At the TM level, AgAuNi6In2 (Cm) (remark: doubtful: it includes the strain energy of another functional's geometry) shows an energy of mixing from AgNi3In and AuNi3In in the P-1 structure of -2.744 meV/atom.